Simulation summary

gas-phase reaction BCl2(NEtMe) → BCl2(NHMe) + C2H4 by transition-state theory on ωB97M(2)//PBE0-D3(BJ) (remark: not checked against measurements) -> log10 k∞ (s⁻¹) at 200 °C -24.9, log10 k∞ (s⁻¹) at 300 °C -18.0, log10 k∞ (s⁻¹) at 400 °C -13.2
gas-phase reaction SbH2(NiPr2) → SbH + HNiPr2 by transition-state theory on PBE0-D3(BJ) (remark: not checked against measurements; the products need a change of spin) -> log10 k∞ (s⁻¹) at 200 °C -4.1, log10 k∞ (s⁻¹) at 300 °C -1.1, log10 k∞ (s⁻¹) at 400 °C 1.0
gas-phase reaction SnH3(NHMe) → SnH2 + MeNH2 by transition-state theory on PBE0-D3(BJ) (remark: not checked against measurements) -> log10 k∞ (s⁻¹) at 200 °C -7.2, log10 k∞ (s⁻¹) at 300 °C -3.6, log10 k∞ (s⁻¹) at 400 °C -1.1
gas-phase reaction SeH(NCO) → Se + HNCO by transition-state theory on CCSD(T)//PBE0-D3(BJ) (remark: not checked against measurements; the products need a change of spin) -> log10 k∞ (s⁻¹) at 200 °C -6.4, log10 k∞ (s⁻¹) at 300 °C -3.0, log10 k∞ (s⁻¹) at 400 °C -0.5
gas-phase reaction TeH(NHMe) → Te + MeNH2 by transition-state theory on PBE0-D3(BJ) (remark: not checked against measurements; the products need a change of spin) -> log10 k∞ (s⁻¹) at 200 °C -2.6, log10 k∞ (s⁻¹) at 300 °C 0.1, log10 k∞ (s⁻¹) at 400 °C 2.1
gas-phase reaction GeH3(OMe) → GeH4 + HCHO by transition-state theory on ωB97M(2)//PBE0-D3(BJ) (remark: not checked against measurements; a structure keeps a stray imaginary mode) -> log10 k∞ (s⁻¹) at 200 °C -18.9, log10 k∞ (s⁻¹) at 300 °C -13.4, log10 k∞ (s⁻¹) at 400 °C -9.4
gas-phase reaction SeH(NiPr2) → Se + HNiPr2 by transition-state theory on PBE0-D3(BJ) (remark: not checked against measurements; the products need a change of spin) -> log10 k∞ (s⁻¹) at 200 °C -1.7, log10 k∞ (s⁻¹) at 300 °C 0.9, log10 k∞ (s⁻¹) at 400 °C 2.8
gas-phase reaction Mg(OEt)2 → Mg(OH)(OEt) + C2H4 by transition-state theory on PBE0-D3(BJ) (remark: not checked against measurements) -> log10 k∞ (s⁻¹) at 200 °C -14.5, log10 k∞ (s⁻¹) at 300 °C -9.6, log10 k∞ (s⁻¹) at 400 °C -6.1
gas-phase reaction PH2(NEtMe) → PH2(NHMe) + C2H4 by transition-state theory on PBE0-D3(BJ) (remark: not checked against measurements) -> log10 k∞ (s⁻¹) at 200 °C -18.0, log10 k∞ (s⁻¹) at 300 °C -12.6, log10 k∞ (s⁻¹) at 400 °C -8.7
gas-phase reaction CoHBr → Co + HBr by transition-state theory on ωB97M(2)//PBE0-D3(BJ) (remark: not checked against measurements) -> log10 k∞ (s⁻¹) at 200 °C -12.6, log10 k∞ (s⁻¹) at 300 °C -8.1, log10 k∞ (s⁻¹) at 400 °C -5.0
gas-phase reaction SiMe3(vinyl) → SiHMe3 + C2H2 by transition-state theory on r2SCAN-D4//PBE0-D3(BJ) (remark: not checked against measurements) -> log10 k∞ (s⁻¹) at 200 °C -25.0, log10 k∞ (s⁻¹) at 300 °C -18.2, log10 k∞ (s⁻¹) at 400 °C -13.4
the gas-phase reaction BH2Me → BH + CH4 by transition-state theory on r2SCAN-D4//PBE0-D3(BJ) (remark: not checked against measurements) -> log10 k∞ (s⁻¹) at 200 °C -28.7, log10 k∞ (s⁻¹) at 300 °C -21.4, log10 k∞ (s⁻¹) at 400 °C -16.2
gas-phase reaction Zn(OtBu)2 → Zn(OH)(OtBu) + Me2C=CH2 by transition-state theory on ωB97M(2)//PBE0-D3(BJ) (remark: not checked against measurements) -> log10 k∞ (s⁻¹) at 200 °C -13.6, log10 k∞ (s⁻¹) at 300 °C -8.7, log10 k∞ (s⁻¹) at 400 °C -5.2
gas-phase reaction HfEt4 → HfHEt3 + C2H4 by transition-state theory on ωB97M-V//PBE0-D3(BJ) (remark: not checked against measurements; the saddle lies below the separated products) -> log10 k∞ (s⁻¹) at 200 °C -0.5, log10 k∞ (s⁻¹) at 300 °C 1.7, log10 k∞ (s⁻¹) at 400 °C 3.3
the gas-phase reaction SiHMe(OEt)2 → SiMe(OEt) + EtOH by transition-state theory on r2SCAN-D4//PBE0-D3(BJ) (remark: not checked against measurements) -> log10 k∞ (s⁻¹) at 200 °C -21.1, log10 k∞ (s⁻¹) at 300 °C -15.1, log10 k∞ (s⁻¹) at 400 °C -10.8
the gas-phase reaction GaCl2(NHiPr) → GaHCl2 + HN=CMe2 by transition-state theory on ωB97M(2)//PBE0-D3(BJ) (remark: not checked against measurements) -> log10 k∞ (s⁻¹) at 200 °C -3.9, log10 k∞ (s⁻¹) at 300 °C -0.9, log10 k∞ (s⁻¹) at 400 °C 1.2
gas-phase reaction PH2Br → PH + HBr by transition-state theory on ωB97M-V (remark: not checked against measurements; the products need a change of spin) -> log10 k∞ (s⁻¹) at 200 °C -18.1, log10 k∞ (s⁻¹) at 300 °C -12.4, log10 k∞ (s⁻¹) at 400 °C -8.4
the gas-phase reaction Zr(vinyl)(NMe2)3 → ZrH(NMe2)3 + C2H2 by transition-state theory on ωB97M(2)//PBE0-D3(BJ) (remark: not checked against measurements) -> log10 k∞ (s⁻¹) at 200 °C -7.8, log10 k∞ (s⁻¹) at 300 °C -4.1, log10 k∞ (s⁻¹) at 400 °C -1.4